Computed values

compound, case, method, Wiberg bond index of the Y–O bond to the leaving group, net atomic charge of the yttrium centre from intrinsic atomic orbitals [e], IAO charge q(O) of the leaving atom [e]
intermediate state in Y-O bond cleavage by HF(aq) in Y2O3 modeled as the cluster Y(OH)F(H2O)-OY(OH)2(H2O), "3 further explicit waters, etchant at 1 mol/L, a path on which the metal first binds the new group; at this point: with the bond whole and a new group other than water on the metal", ωB97M-V/SMD//B3LYP-D4, 0.41, 1.44, -0.85